CuS2Br6 [P-1] / rev-vdW-DF2 / cell volume per atom: 27 Å³ per atom
Ta4Nb4Re [C2/m] / DFT-r2SCAN / cell volume per atom: 18 Å³ per atom